According to hybrid DFT (HSE06), the Va_O–Va_O complex in HfO2 (space group Pca2_1) (charge -1, spin 1/2, on the O site with 4 Hf at a mean 2.18 Å and the O site with 4 Hf at a mean 2.18 Å, about C1 symmetry, nucleus: Hf with 5 O at 2.10 to 2.23 Å, with the most spin) (remark: hardly checked against measurements for such a metal; this charge is never the stable one; the electron may be partly the host's own; the orbital term is left out, and may be large; the isotropic part lacks core polarization) has a smallest-magnitude principal value of the ¹⁷⁷Hf hyperfine tensor of -9.82 MHz, a principal component of A(¹⁷⁷Hf) with the second-largest magnitude of -19.2 MHz and a ¹⁷⁷Hf HFC principal value Aii (greatest in magnitude) of -33.5 MHz.